First-principles data

HSE06@PBE run on Cs2PbF6 [Fm-3m], at 0.5 GPa finished: calculated smallest direct gap = 5.790 eV
GW (G0W0@PBE) run on zincblende BeS finished: calculated smallest direct gap = 7.242 eV